Compound & Case & Method & Remark & Smallest bonded Rh–Rh distance [angstrom] & Longest Rh–Rh bond [angstrom] & Rhodium–titanium bond distance to the adsorbate [angstrom] \\
\hline
adsorbate-free Rh(111) & surface Rh atom (bonded to 9 Rh, and to Ti of the adsorbate; 0.1 Å above the adsorbate-free surface's top heavy atom) beside the adsorbed product of the step TiCl4 → TiCl3* + Cl*, adsorbed at an areal density of 1.01/nm² & r2SCAN+rVV10 & the product may have lower forms & 2.65 & 2.77 & 2.27 \\